We ran PBE+D3(BJ) on a sheet of WMoTe4 in C2/m (1 layer) (remark: doubtful) and found that its mean electron effective mass is 0.50 electron masses.
We ran MACE-MPA-0 (machine-learned potential) on C3 Si1 Ta4 in Pm-3m and found that its elastic Debye temperature is 540.0 K.
When the (11-20) surface of NiSi2 in P-3m1 (5.7 Å film) is calculated with DFT-PBEsol, the work function is 4.60 eV. As measured, NiSi2 (Fm-3m) has a work function of 5.03 eV.
When the zinc-blende NbN(110) surface (thickness t = 11.8 Å) is calculated with DFT-PBEsol, the work function is 4.37 eV. Measurements on NbN (phase not stated) find a work function of 3.92 eV.